Calculated properties

- monoclinic Pt7Ag4 in C2/m, no. 12, (1 0 0) surface plane, 8.9 Å film: r²SCAN average distance from each atom to its closest neighbor 2.736 Å, height difference between the highest and lowest nuclei in the film 8.135 Å, shortest nearest-neighbor distance 2.700 Å
- trigonal Hf2ZrTiSe8 in P3m1, no. 156: mBEEF calculated widest DOS gap near the Fermi level EF 0.375 eV, calculated electronic gap between occupied and empty levels 0.375 eV
- tetragonal MgScHfFe in P4mm, no. 99, (1 1 0) surface plane, 8.6 Å film: HSE WF 3.81 eV
- monoclinic RbHS (rubidium bisulfide) in P2_1/m, no. 11: B1WC calculated widest DOS gap near the Fermi level EF 4.277 eV, calculated electronic gap between occupied and empty levels 4.277 eV
- KLiBr2 in Cmcm, (010) surface, 7.2 Å film: GGA-PBEsol conduction band minimum below the vacuum level 2.63 eV
- hexagonal BaAgBi in P6_3/mmc, no. 194, calcium on the barium site (Ca_Ba), 1 in 8: HSE (remark: doubtful: it includes the strain energy of another functional's geometry) substitution energy E_sub 0.73 eV
- orthorhombic Fr2GeAs2 in Ibam, no. 72: GGA-PBEsol (remark: without LO-TO splitting) highest Γ-point phonon frequency 261 cm⁻¹
- rhombohedral Y6TaO12 in R-3, no. 148, sulfur on the oxygen site (S_O) (next to 4 Y), 8.33% S: HSE electronic DOS in a window of about ±0.4 eV centered on the Fermi energy 0.138 states/eV per atom
- monoclinic Cu2AgTaSSe3 in Cm, no. 8: PET-OMat-S+D3(BJ) (machine-learned potential) Voigt–Reuss–Hill shear modulus 17.74 GPa, isotropic Young's modulus in the Voigt–Reuss–Hill (VRH) scheme 45.62 GPa, highest phonon frequency at q = 0 for the cell used in the calculation 380.4 cm⁻¹, ΔE_mix vs. R3m Ag3TaSSe3 and R3m Cu3TaSSe3 -6.109 meV per atom, Hill-averaged Poisson ratio 0.286, polycrystalline longitudinal sound velocity 3.101 km/s
- monoclinic MgCd2ZnSe4 in Pm, no. 6, neutral zinc monovacancy (V_Zn), 32-atom cell: HSE (remark: doubtful: the k-mesh, or the interpolation on it, may be too coarse) calculated widest DOS gap near the Fermi level EF 2.121 eV
- trigonal Fe2Ga3 in P-3m1, no. 164, (0001) surface plane, 4.9 Å film: r²SCAN average distance from each atom to its closest neighbor 2.357 Å, height difference between the highest and lowest nuclei in the film 3.971 Å, shortest nearest-neighbor distance 2.339 Å
- trigonal BaIrAlO6 in P312, no. 149, (11-20) surface plane, 7.6 Å film: HSE ionisation energy 6.84 eV
- monoclinic AlPtPd2 in C2/m, no. 12: HISS calculated bandgap 0.00 eV
- orthorhombic Ga5AlAs2Sb4 in Pmm2, no. 25, tin on the antimony site (Sn_Sb) (site 4 of 4), 1 in 8: SevenNet-l3i5 (machine-learned potential) substitution energy E_sub 0.36 eV
- orthorhombic Au2Zn2Al in Cmc2_1, no. 36, (1 1 0) surface plane, 12.5 Å film: GGA-PBEsol (remark: doubtful: the cells may differ in a second way, such as a distortion that only some of them made, so their differences needn't come from the stated change) WF 4.52 eV
- monoclinic ScSb3Se4Te2 in Cm, no. 8: r2SCAN+D3(BJ) calculated min. direct gap 1.001 eV
- monoclinic VMo4Ge3 in C2/c, no. 15, neutral molybdenum-on-vanadium antisite (Mo_V), 32-atom cell: HSE03 electronic DOS in a window of about ±0.4 eV centered on the Fermi energy 0.481 states/eV per atom
- tetragonal CrCuAl2 in P4/mmm, no. 123, neutral aluminum-on-chromium antisite (Al_Cr), 32-atom cell, from the pure elements: r2SCAN+rVV10 E_f 0.97 eV
- α-ditantalum carbide in P-3m1, no. 164, chromium on the tantalum site (Cr_Ta), 1 in 18: r²SCAN unit-cell parameter a 3.096 Å, lattice parameter c 4.919 Å, mean dopant-site bond length (CN = 3) 2.074 Å, volume change per atom -1.375 %
- tetragonal In2Al5Sb7 in I-4m2, no. 119, neutral copper interstitial (Cu_i), 28-atom cell, from the pure elements: r2SCAN+D3(BJ) (remark: doubtful: it includes the strain energy of another functional's geometry) E_f 1.63 eV
- tetragonal Ta4BP in I422, no. 97: RPA@r2SCAN ΔE_mix vs. I4/mcm Ta2B and I4/mcm Ta2P -19.77 meV per atom
- tetragonal Sc4RhPd3 in P4/mmm, no. 123: GGA-PBEsol electronic DOS in a window of about ±0.2 eV centered on the Fermi energy 0.594 states/eV per atom
- Ta5Rh in P4/mmm: PET-OMAD-S (machine-learned potential) formation energy -0.18 eV atom⁻¹
- AlPS2Se2 in P222, neutral Al vacancy (next to 4 S), 24-atom cell, from the pure elements: r2SCAN+D3(BJ)-ATM (remark: doubtful: it includes the strain energy of another functional's geometry) E_f 5.29 eV
- monoclinic Se2Cl in C2/m, no. 12: r2SCAN+D3(BJ) unit-cell parameter a 12.58 Å, b-axis lattice constant 3.569 Å, lattice parameter c 7.604 Å
- tetragonal SrRhGe3 in I4mm, no. 107, (1 0 0) surface plane, 6.6 Å film: r2SCAN+SOC calculated bandgap 0.00 eV
- orthorhombic Pb2SeTe in Pmn2_1, no. 31: GGA-PBEsol average volume per atom 31.1 Å3/atom
- orthorhombic Ti3NbMo5 in Imm2, no. 44: PET-MAD-S 1.6 (machine-learned potential) average volume per atom 16.2 Å3/atom
- SbTaO4 in Pnna, N substituting for O (2-fold site), 6.25% N: GGA-PBEsol total spin magnetic moment of the cell 1 Bohr magnetons, maximum local spin moment 0.464 Bohr magnetons
- tetragonal Cs2TaCl4I2 in I4/mmm, no. 139: r2SCAN+SOC average volume per atom 36.0 Å3/atom
- monoclinic Sc3GaAl4N8 in Cm, no. 8, neutral nitrogen monovacancy (V_N) (site 2 of 8), 32-atom cell: HSE (remark: doubtful) calculated widest DOS gap near the Fermi level EF 1.101 eV, total spin magnetic moment of the cell 0.333 Bohr magnetons, maximum local spin moment 0.026 Bohr magnetons
- tetragonal ThPt2B2C in I4/mmm, no. 139, (1 0 0) surface plane, 3.8 Å film: HSE electronic DOS in a window of about ±0.2 eV centered on the Fermi energy 0.347 states/eV per atom